Computed values

* tetragonal Al1 Cu7 La2 [No. 115]: DFT-r2SCAN (remark: metallic, and in good metals electrons carry most of the heat) bulk/shear modulus ratio 5.78, longitudinal speed of sound 3.98 km/s, sound velocity vT (shear mode) 1.49 km/s, Debye velocity 1.69 km/s, characteristic Debye temperature Θ 194 K, κph,min 0.58 W/(m K)
* orthorhombic P2 S6 Zr1 [No. 43]: DFT-HSE06 calculated Eg 3.00 eV